First-principles data

Task: estimate the r²SCAN result for AlB2-type LuB<sub>2</sub>.
Answer: width of the hyperbolic energy window 0.00 eV, smallest eigenvalue of the plasma frequency tensor 5.68 eV and localized surface plasmon resonance quality factor −ε<sub>1</sub>/ε<sub>2</sub> at 633 nm 0.00